DFT results

polar orthorhombic (Pca21) Hf0.5Zr0.5O2 with Ga on 6.25% of the cation sites and compensating vacancies on 1.56% of the O sites, (001) film at +2% biaxial strain, one quasi-random Hf15Zr15Ga2O63 cell, uniform polarization reversal with oxygen crossing the cation planes, through Pbcm by HSE06 on r2SCAN+rVV10 geometries => calculated VBM–CBM gap (at the transition state) 4.67 eV
vacancy-compensated In-doped rocksalt ZnO (In on 4.17% and vacancies on 2.08% of all cation sites), unstressed, disorder represented by a single Zn$_{45}$In$_2$O$_{48}$ quasirandom cell by HSE06 on r2SCAN+rVV10 geometries (remark: this method missed its lab check) => calculated VBM–CBM gap (counting any defect levels) 2.56 eV
calcium- and oxygen-doped cubic rocksalt AlN (4.17% of cation sites and 4.17% of anion sites, respectively), unstressed, disorder represented by a single Al$_{46}$Ca$_2$N$_{46}$O$_2$ quasirandom cell by r2SCAN+rVV10 (remark: the same calculation in HSE06 missed its lab check) => calculated VBM–CBM gap (counting any defect levels) 5.10 eV
Ba$_3$O$_7$Ti$_2$ (space group Fmm2) by HSE06 on r2SCAN+rVV10 geometries => calculated VBM–CBM gap 3.78 eV
antipolar orthorhombic (Pbca) Hf0.5Zr0.5O2, clamped to the polar phase's (001) plane at +2% biaxial strain, in its own lowest orientation, one quasi-random Hf16Zr16O64 cell by HSE06 on r2SCAN+rVV10 geometries (remark: not checked against measurements) => calculated VBM–CBM gap 5.57 eV
rocksalt-structured MgO, coherently strained (001) film, biaxial ε$_∥$ = -2%, I4/mmm symmetry by G0W0@PBEsol on r2SCAN+rVV10 geometries (remark: not checked against measurements) => calculated VBM–CBM gap 8.08 eV
NaCl-type MgO with 2 Be substituted for Mg per 16 formula units, pseudomorphic (111) film on VN, one SQS supercell, P1 symmetry by DD-PBE0 on r2SCAN+rVV10 geometries (remark: not checked against measurements) => calculated VBM–CBM gap 8.13 eV
Zn/Hf co-substituted wurtzite AlN with cation-site fractions of 16.7% Zn and 16.7% Hf, unstressed, disorder represented by a single Al$_{32}$Zn$_8$Hf$_8$N$_{48}$ quasirandom cell by HSE06 (remark: this method missed its lab check) => calculated VBM–CBM gap (counting any defect levels) 3.27 eV
a 4-layer stack of BN in Ab Bc Cb Bc stacking, sites lettered from the bottom, anions in capitals by HSE06 on r2SCAN+rVV10 geometries (remark: not checked against measurements) => calculated VBM–CBM gap 5.49 eV
polar orthorhombic (Pca21) HfO2 with Ti on 6.25% of the cation sites, clamped to the polar phase's (001) plane at -3% biaxial strain, in its own lowest orientation, one quasi-random Hf30Ti2O64 cell by r2SCAN+rVV10 (remark: not checked against measurements) => calculated VBM–CBM gap (counting any defect levels) 3.39 eV
Sc-doped wurtzite AlN with Sc on 50% of cation sites, (0001) film, in-plane biaxial strain 0%, a single quasi-random Al$_{24}$Sc$_{24}$N$_{48}$ configuration, best (lowest) unconstrained path found for reversing P in 48 f.u. by HSE06 on r2SCAN+rVV10 geometries => calculated VBM–CBM gap (at the transition state) 2.86 eV
planar-constrained hexagonal h-AlN with 25% of the cations replaced by Ca and 25% by Ti, unstressed, disorder represented by a single Al$_{24}$Ca$_{12}$Ti$_{12}$N$_{48}$ quasirandom cell by HSE06 on r2SCAN+rVV10 geometries (remark: this method missed its lab check) => calculated VBM–CBM gap (counting any defect levels) 1.59 eV
polar orthorhombic HfO$_2$ (S.G. 29, Pca21), 1.56% O site vacancies, uncompensated, (001) film at -2% biaxial strain, Hf32O63 cell, lowest unconstrained path found for polarization reversal in 32 formula units by HSE06 on r2SCAN+rVV10 geometries => calculated VBM–CBM gap (at the transition state) 2.83 eV
wurtzite Al0.67Sc0.33N with Zn on 18.8% of the cation sites and compensating vacancies on 6.25% of the N sites, stress-free, one quasi-random Al23Sc16Zn9N45 cell, lowest unconstrained path found for polarization reversal in 48 formula units by HSE06 on r2SCAN+rVV10 geometries => calculated VBM–CBM gap (at the transition state) 1.74 eV
yttrium-doped Hf$_{0.5}$Zr$_{0.5}$O$_2$ in the polar Pca2_1 phase, Y on 6.25% of cation sites with compensating V_O on 1.56% of O sites, stress-free, single Hf$_{15}$Zr$_{15}$Y$_2$O$_{63}$ special quasirandom structure, collective polarization reversal through the nonpolar tetragonal intermediate by HSE06 on r2SCAN+rVV10 geometries => calculated VBM–CBM gap (at the transition state) 5.31 eV
rutile GeO$_2$ (space group P4$_2$/mnm) by HSE06 on r2SCAN+rVV10 geometries => calculated VBM–CBM gap 3.77 eV [measured: band gap = 4.68 eV (rutile)]